DFT results

We ran rev-vdW-DF2 on CHOH adsorbed on Ru(0001) precovered with 1.3 dmpd per nm² (1.59 nm² cell, dmpd: 2,4-dimethylpentadienyl) (remark: an adsorbed state may be short-lived) and found that its shortest bond from adsorbate C to surface Ru is 2.06 Å, its shortest bond from adsorbate O to surface Ru is 2.23 Å, its C-H bond length within the adsorbate is 1.10 Å, its C-O bond length within the adsorbate is 1.48 Å and its O-H bond length within the adsorbate is 0.98 Å.
When Nb-substituted cubic SrTiO3 (Pm-3m) ([Nb] = 2.1×10²¹ cm⁻³, 12.5% of Ti sites) (periodic array of neutral dopants, at the undoped r2SCAN lattice, no spin-orbit coupling) is calculated with TASK on r2SCAN geometries (remark: the same calculation in HSE06 missed its lab check; forms that distort the whole host were lower), the calculated change in the band gap (undoped host with as many electrons in jellium) is 0.203 eV, the optical effective mass (undoped host with as many electrons in jellium) is 0.807 m_e and the unscreened plasma energy (undoped host with as many electrons in jellium) is 1.89 eV.
We ran PBEsol ΔSCF on HSE06 geometries on an O atom (bonded to 1 Al at 1.80 Å and 2 In at 2.08 to 2.14 Å; 2.9 Å from the defect's centre; 0.1 Å into the amorphous Al2O3 from the interface) at an O vacancy with added Cl (charge +1; 2.5 Å into the bixbyite In2O3 from the interface) in a stack of amorphous Al2O3 layer on a bixbyite-structured In2O3(001) substrate (remark: atoms' shifts narrowly missed their lab check; one small model of the interface; includes a wider rearrangement of the stack) and found that its core-level O 1s binding-energy shift (relative to the same atom without the defect) is -0.33 eV, its initial-state part of the O 1s shift (relative to the same atom without the defect) is -0.39 eV and its final-state (screening) part of the O 1s shift (relative to the same atom without the defect) is 0.06 eV.
When the etch step *Zr + *OH + HI(g) → *Zr-I + H2O(g) (HI turning OH into H2O) on hydroxylated monoclinic ZrO2(001), with 7.5 bridging OH per nm² (1.07 nm² cell) is calculated with HSE06-D3(BJ)//r2SCAN+rVV10, the calculated gap of the thin slab with its surface states (before the step) is 5.52 eV, the highest occupied level of the slab (before the step, relative to vacuum) is -7.86 eV, the lowest unoccupied level of the slab (before the step, relative to vacuum) is -2.35 eV, the calculated gap of the thin slab with its surface states (at the transition state) is 4.81 eV, the calculated gap of the thin slab with its surface states (after the step, with any gaseous product gone) is 3.59 eV and the highest occupied level of the slab (after the step, with any gaseous product gone, relative to vacuum) is -6.65 eV.